{"formula": "Si2ON2", "sg": "Cmc21", "case": "Cl on O's site", "xc": "HSE06 hybrid DFT", "remark": "this charge state isn't settled", "distance from the Cl atom to its nearest neighbour, Si (charge -2) [Å]": 2.41, "displacement of the Cl atom from the lattice site (charge -2) [Å]": 1.87}